DFT results

Within scalar-relativistic CCSD(T), an isolated pair of neutral Mn and Mo atoms (lowest electronic state found, relative to the separate atoms) (remark: not checked against measurements) is found to have a pair potential V(r) at r = 0.7 Å of 527.6 eV, a pair potential V(r) at r = 0.8 Å of 290.6 eV, a pair potential V(r) at r = 0.9 Å of 165.0 eV, a pair potential V(r) at r = 1 Å of 95.69 eV, a pair potential V(r) at r = 1.1 Å of 55.62 eV and a pair potential V(r) at r = 1.2 Å of 31.71 eV. an isolated pair of neutral Xe and Re atoms (lowest electronic state found, relative to the separate atoms) was studied in scalar-relativistic ωB97M-V (remark: not checked against measurements), where its pair potential V(r) at r = 0.4 Å equals 8620.7 eV, its pair potential V(r) at r = 0.45 Å equals 5978.2 eV, its pair potential V(r) at r = 0.5 Å equals 4293.1 eV, its pair potential V(r) at r = 0.6 Å equals 2376.8 eV, its pair potential V(r) at r = 0.7 Å equals 1372.6 eV and its pair potential V(r) at r = 0.8 Å equals 818.1 eV. an isolated He⁰–As⁰ atom pair (lowest potential curve found, separated-atom asymptote set to zero) was studied in scalar-relativistic r2SCAN (remark: not checked against measurements), where its pair potential V(r) at r = 0.3 Å equals 553.9 eV, its pair potential V(r) at r = 0.35 Å equals 384.5 eV, its pair potential V(r) at r = 0.4 Å equals 279.1 eV, its pair potential V(r) at r = 0.45 Å equals 209.1 eV, its pair potential V(r) at r = 0.5 Å equals 159.5 eV and its pair potential V(r) at r = 0.6 Å equals 94.67 eV. Within scalar-relativistic PBE0, an isolated Be⁰–Cd⁰ atom pair (lowest potential curve found, separated-atom asymptote set to zero) (remark: not checked against measurements) is found to have a pair potential V(r) at r = 0.9 Å of 60.07 eV, a pair potential V(r) at r = 1 Å of 38.96 eV, a pair potential V(r) at r = 1.1 Å of 26.15 eV, a pair potential V(r) at r = 1.2 Å of 18.05 eV, a pair potential V(r) at r = 1.3 Å of 12.70 eV and a pair potential V(r) at r = 1.4 Å of 9.055 eV. an isolated He⁰–Ni⁰ atom pair (lowest potential curve found, separated-atom asymptote set to zero) was studied in scalar-relativistic CCSD(T) (remark: not checked against measurements), where its pair potential V(r) at r = 0.6 Å equals 66.08 eV, its pair potential V(r) at r = 0.7 Å equals 38.45 eV, its pair potential V(r) at r = 0.8 Å equals 22.38 eV, its pair potential V(r) at r = 0.9 Å equals 12.91 eV, its pair potential V(r) at r = 1 Å equals 7.421 eV and its pair potential V(r) at r = 1.1 Å equals 4.334 eV. an isolated He⁰–In⁰ atom pair (lowest potential curve found, separated-atom asymptote set to zero) was studied in scalar-relativistic r2SCAN (remark: not checked against measurements), where its pair potential V(r) at r = 0.7 Å equals 83.57 eV, its pair potential V(r) at r = 0.8 Å equals 53.86 eV, its pair potential V(r) at r = 0.9 Å equals 34.97 eV, its pair potential V(r) at r = 1 Å equals 22.81 eV, its pair potential V(r) at r = 1.1 Å equals 15.00 eV and its pair potential V(r) at r = 1.2 Å equals 9.985 eV. a system of two uncharged F atoms in free space (lowest potential curve found, separated-atom asymptote set to zero) was studied in scalar-relativistic r2SCAN (remark: not checked against measurements), where its pair potential V(r) at r = 0.07 Å equals 10524.9 eV, its pair potential V(r) at r = 0.1 Å equals 6251.4 eV, its pair potential V(r) at r = 0.125 Å equals 4378.4 eV, its pair potential V(r) at r = 0.15 Å equals 3216.5 eV, its pair potential V(r) at r = 0.2 Å equals 1933.5 eV and its pair potential V(r) at r = 0.25 Å equals 1266.8 eV. an isolated Ne⁰–I⁰ atom pair (lowest potential curve found, separated-atom asymptote set to zero) was studied in scalar-relativistic LDA (remark: not checked against measurements), where its pair potential V(r) at r = 0.2 Å equals 9493.2 eV, its pair potential V(r) at r = 0.25 Å equals 5845.3 eV, its pair potential V(r) at r = 0.3 Å equals 3872.4 eV, its pair potential V(r) at r = 0.35 Å equals 2701.4 eV, its pair potential V(r) at r = 0.4 Å equals 1927.3 eV and its pair potential V(r) at r = 0.45 Å equals 1391.4 eV.